Simulation summary

formula & symmetry & system & functional & result & observed \\
\hline
NbRu$_2$Al & P4/mmm, No. 123 & - & DFT (PBE) & DOS near E$_F$ (about ±0.2 eV) 0.179 states/eV per atom; ⟨v$_F$⟩ 5.146 10⁵ m/s & - \\
IrCuAl$_2$ & P4/mmm, No. 123 & - & DFT (PBEsol) & density 9.735 g/cm3; average nearest-neighbor distance ⟨d$_{NN}$⟩ 2.580 Å; unit cell dimension a 4.251 Å; unit cell dimension c 2.924 Å; ⟨d⟩ from the Ir site to its 12 NNs 2.708 Å & - \\
Heusler HfNi$_2$Al & Fm$\bar{3}$m, No. 225 & - & DFT (PBEsol) & density 9.845 g/cm3; average nearest-neighbor distance ⟨d$_{NN}$⟩ 2.605 Å; unit cell dimension a 6.017 Å; ⟨d⟩ from the Ni site to its 8 NNs 2.605 Å & a = 6.081 Å (Cu2MnAl type) \\
NbMo$_2$ & I4/mmm, No. 139 & - & PET-MAD-S 1.6 (machine-learned potential) & incompressibility 167 GPa & - \\
antifluorite Li$_2$S & - & -1.2% equibiaxial strain in (111) & PBEsol on HSE06 bands with spin–orbit coupling & spherically averaged electron mobility μ$_n$ (300 K) 143.1 cm²/(V s); average in-plane electron mobility at 300 K (strain plane) 144.4 cm²/(V s); cross-plane electron mobility (normal to the strained plane, 300 K) 140.4 cm²/(V s) & - \\
Hf$_3$NbC$_4$ & Pm$\bar{3}$m, No. 221 & - & PET-OMAD-S (machine-learned potential) & Hill shear modulus 164.8 GPa; E$_{VRH}$ 404.7 GPa; maximum phonon frequency at Γ (simulation cell) 580.8 1/cm; energy of mixing ΔE$_{mix}$ (reference states: HfC and NbC, both in space group Fm$\bar{3}$m) -27.52 meV/atom; polycrystalline Poisson's ratio ν (Hill average) 0.228; polycrystalline longitudinal elastic wave velocity v$_l$ 6.292 km s⁻¹ & - \\
hexagonal ZnS & - & from an initial WZ structure & PET-OMAD-S (machine-learned potential) & θ$_D$ from the mean sound velocity 358.2 K & ZnS (phase not stated): Debye temperature = 315 K \\
L12 ScAl$_3$ & Pm$\bar{3}$m, No. 221 & - & DFT (PBEsol) & DOS near E$_F$ (about ±0.2 eV) 0.316 states/eV per atom; ⟨v$_F$⟩ 7.516 10⁵ m/s; intraband plasma frequency ω$_p$ (isotropic average) 5.754 eV; direction-averaged ρλ 13.12 10⁻¹⁶ Ω m² & - \\
Mg2ZnO3 & I4/mmm & +1.5% biaxial strain in the (001) plane & PET-OMat-S (machine-learned potential) & volume per atom 10.0 Å³ per atom & - \\
KLiTe & P4/nmm, No. 129 & +2% strain along [001], no Poisson relaxation & DFT (PBEsol) & average nearest-neighbor distance ⟨d$_{NN}$⟩ 3.081 Å; shortest Li–neighbor distance in the first coordination shell 2.852 Å; largest Li–ligand distance in the first coordination shell 2.852 Å & - \\
BaZn & Pm$\bar{3}$m, No. 221 & - & DFT-LDA & DOS near E$_F$ (about ±0.2 eV) 0.730 states/eV per atom; ⟨v$_F$⟩ 6.336 10⁵ m/s & - \\
Nb$_2$Zr$_2$CN & P4mm, No. 99 & - & PET-MAD-S 1.6 (machine-learned potential) & ΔE$_f$ -0.73 eV atom⁻¹ & - \\